Computed values

film of GeTe(100) [Fm-3m] on Cu2CdGeTe4(001) [I-42m] by r2SCAN+rVV10 with HSE06 band edges -> hole barrier from GeTe into Cu2CdGeTe4 0.406 eV, electron barrier from Cu2CdGeTe4 into GeTe 0.163 eV
film of ZnIn2Te4(100) [I-4] on LiI(100) [Fm-3m] by r2SCAN+rVV10 with HSE06 band edges -> hole barrier from ZnIn2Te4 into LiI 0.389 eV, electron barrier from LiI into ZnIn2Te4 -3.13 eV
R-3m KLaS2(0001) on P63/mmc MoSe2(0001) by r2SCAN+rVV10 with HSE06 band edges -> hole barrier from KLaS2 into MoSe2 0.660 eV, electron barrier from MoSe2 into KLaS2 2.70 eV
film of InSe(0001) [R3m] on Ta3N5(001) [Cmcm] by r2SCAN+rVV10 with HSE06 band edges -> hole barrier from InSe into Ta3N5 -0.618 eV, electron barrier from Ta3N5 into InSe -1.73 eV
P63/mmc InGaO3(0001) on P63/mmc BN(0001) by r2SCAN+rVV10 with HSE06 band edges -> hole barrier from InGaO3 into BN -2.79 eV, electron barrier from BN into InGaO3 -5.01 eV
film of InGaZnO4(11-20) [R3m] on BaMg2As2(0001) [P-3m1] by r2SCAN+rVV10 with HSE06 band edges -> hole barrier from InGaZnO4 into BaMg2As2 -1.95 eV, electron barrier from BaMg2As2 into InGaZnO4 -0.540 eV
film of LuNbO4(22-1) [C2/c] on HfO2(111) [Fm-3m] by r2SCAN+rVV10 with HSE06 band edges -> hole barrier from LuNbO4 into HfO2 -0.472 eV, electron barrier from HfO2 into LuNbO4 -0.701 eV
film of MgSiAs2(101) [I-42d] on AlAs(110) [F-43m] by r2SCAN+rVV10 with HSE06 band edges -> hole barrier from MgSiAs2 into AlAs 0.509 eV, electron barrier from AlAs into MgSiAs2 0.286 eV
film of CaSe(100) [Fm-3m] on CdSe(110) [F-43m] by r2SCAN+rVV10 with HSE06 band edges -> hole barrier from CaSe into CdSe -0.268 eV, electron barrier from CdSe into CaSe 1.19 eV
film of SrTiO3(110) [Pm-3m] on Sb2Te3(0001) [R-3m] by r2SCAN+rVV10 with HSE06 band edges -> hole barrier from SrTiO3 into Sb2Te3 -2.86 eV, electron barrier from Sb2Te3 into SrTiO3 0.265 eV
film of CaP(10-10) [P-62m] on CuGaS2(101) [I-42d] by r2SCAN+rVV10 with HSE06 band edges -> hole barrier from CaP into CuGaS2 0.229 eV, electron barrier from CuGaS2 into CaP -0.928 eV
R-3m Bi2Se3(0001) on F-43m InP(111)B by r2SCAN+rVV10 with HSE06 band edges -> hole barrier from Bi2Se3 into InP 0.453 eV, electron barrier from InP into Bi2Se3 -0.708 eV
film of HfO2(100) [Pca21] on Ta2O5(111) [C2/c], coincidence cell 2 by r2SCAN+rVV10 with HSE06 band edges -> hole barrier from HfO2 into Ta2O5 -0.198 eV, electron barrier from Ta2O5 into HfO2 1.16 eV
film of MgBr2(0001) [P-3m1] on CuGaS2(110) [I-42d] by r2SCAN+rVV10 with HSE06 band edges -> hole barrier from MgBr2 into CuGaS2 -1.80 eV, electron barrier from CuGaS2 into MgBr2 1.47 eV
film of AlTaO4(010) [Pbcn] on SiO2(10-11) [P3221], coincidence cell 2 by r2SCAN+rVV10 with HSE06 band edges -> hole barrier from AlTaO4 into SiO2 0.581 eV, electron barrier from SiO2 into AlTaO4 -2.30 eV
film of BiOI(001) [P4/nmm] on BeS(100) [F-43m] by r2SCAN+rVV10 with HSE06 band edges -> hole barrier from BiOI into BeS -0.247 eV, electron barrier from BeS into BiOI -2.31 eV
film of MgS(100) [Fm-3m] on Mg2NF(001) [I41/amd] by r2SCAN+rVV10 with HSE06 band edges -> hole barrier from MgS into Mg2NF -0.155 eV, electron barrier from Mg2NF into MgS 0.00658 eV
R-3m Sb2Te3(0001) on P42/nmc HfO2(101) by r2SCAN+rVV10 with HSE06 band edges -> hole barrier from Sb2Te3 into HfO2 3.44 eV, electron barrier from HfO2 into Sb2Te3 -2.65 eV
film of AlGaAs2(100) [P-4m2] [zincblende (110)] on SrNb2O6(010) [P21/c], coincidence cell 2 by r2SCAN+rVV10 with HSE06 band edges -> hole barrier from AlGaAs2 into SrNb2O6 3.74 eV, electron barrier from SrNb2O6 into AlGaAs2 0.976 eV
film of InSe(0001) [P63/mmc] on CaS(100) [Fm-3m] by r2SCAN+rVV10 with HSE06 band edges -> hole barrier from InSe into CaS -0.147 eV, electron barrier from CaS into InSe -2.42 eV
film of MoS2(0001) [P63/mmc] on ZnSnAs2(110) [I-42d] by r2SCAN+rVV10 with HSE06 band edges -> hole barrier from MoS2 into ZnSnAs2 -0.496 eV, electron barrier from ZnSnAs2 into MoS2 0.306 eV
film of AlP(110) [F-43m] on WSe2(0001) [P63/mmc] by r2SCAN+rVV10 with HSE06 band edges -> hole barrier from AlP into WSe2 -1.30 eV, electron barrier from WSe2 into AlP -0.451 eV
F-43m GaSb(100) on I-42m Cu2CdSnTe4(001) by r2SCAN+rVV10 with HSE06 band edges -> hole barrier from GaSb into Cu2CdSnTe4 0.794 eV, electron barrier from Cu2CdSnTe4 into GaSb 0.897 eV
film of LaAlO3(110) [Pm-3m] on YCrO3(100) [Pnma] by r2SCAN+rVV10 with HSE06 band edges -> hole barrier from LaAlO3 into YCrO3 -0.704 eV, electron barrier from YCrO3 into LaAlO3 -0.268 eV